Computed values

- Mn2BiSb (space group P-6m2): DFT-r2SCAN energy of formation -0.14 eV/atom
- CdPt4Th5 (space group Pmmm, No. 47): DFT-r2SCAN energy of formation -0.94 eV/atom
- MoSiO4 (space group C2/m, No. 12): DFT-HSE06 energy of formation -2.29 eV/atom
- Th10Hf5TiO32 (space group P2): DFT-r2SCAN energy of formation -3.99 eV/atom
- Au3V2P3 (space group C2/m, No. 12): r2SCAN+rVV10 energy of formation -0.43 eV/atom
- GaNbTe3 (space group P-3): r2SCAN+rVV10 energy of formation -0.46 eV/atom
- Ni11Co4La3 (space group Cmmm, No. 65): DFT-r2SCAN energy of formation -0.16 eV/atom
- Mo2ThInN5 (space group Pm, No. 6): DFT-r2SCAN energy of formation -0.73 eV/atom
- LaHfNbO5 (space group Pca21): DFT-r2SCAN energy of formation -3.44 eV/atom
- SbSiTe4 (space group P-3, No. 147): r2SCAN+rVV10 energy of formation -0.06 eV/atom
- Sc3N (space group R-3m, No. 166): DFT-r2SCAN energy of formation -1.08 eV/atom
- TiMn7Co16Si8 (space group Fm-3m): DFT-r2SCAN energy of formation -0.52 eV/atom
- NiLi (space group P-6m2, No. 187): DFT-r2SCAN energy of formation 0.04 eV/atom
- Al7Ag3O12 (space group P-31m, No. 162): DFT-r2SCAN energy of formation -2.63 eV/atom
- AlBSF4 (space group P-1): r2SCAN+rVV10 energy of formation -2.88 eV/atom
- OsCrNi2O6 (space group R-3, No. 148): r2SCAN+U energy of formation -1.45 eV/atom
- LiFeSO4F (space group P-1, No. 2): r2SCANh energy of formation -1.97 eV/atom
- CdCu2GeTe3Se (space group Cm, No. 8): HSE06+D3 energy of formation -0.25 eV/atom
- RhFe3O6 (space group Ia-3, No. 206): r2SCAN+U energy of formation -1.50 eV/atom
- Rh2GaFe3O9 (space group P63/mcm, No. 193): r2SCAN+U energy of formation -1.48 eV/atom
- RuLiO3 (space group R3c, No. 161): DFT-r2SCAN energy of formation -1.42 eV/atom
- MnBiF6 (space group P21/m, No. 11): r2SCAN+U+rVV10 energy of formation -2.69 eV/atom
- Ni13Li11O32 (space group R32, No. 155): DFT-r2SCAN energy of formation -1.36 eV/atom
- ζ-Ta4C3 (space group R-3m): DFT-r2SCAN energy of formation -0.71 eV/atom
- Sc2LaN3 (space group C2/m, No. 12): DFT-r2SCAN energy of formation -1.88 eV/atom
- TaGaO2 (space group Pmm2, No. 25): DFT-r2SCAN energy of formation -2.16 eV/atom
- SnZn3Ti2 (space group Amm2, No. 38): DFT-r2SCAN energy of formation -0.27 eV/atom
- CrMo3C3 (space group Pmm2, No. 25): DFT-r2SCAN energy of formation -0.09 eV/atom
- Ga3CoV4Ti2 (space group R3m, No. 160): DFT-r2SCAN energy of formation -0.27 eV/atom
- PtLa2Ge2 (space group P41212, No. 92): DFT-r2SCAN energy of formation -1.08 eV/atom
- GaNi2Ta3 (space group Cmcm, No. 63): DFT-r2SCAN energy of formation -0.28 eV/atom
- RbCuCoO2 (space group P21): r2SCAN+U energy of formation -1.11 eV/atom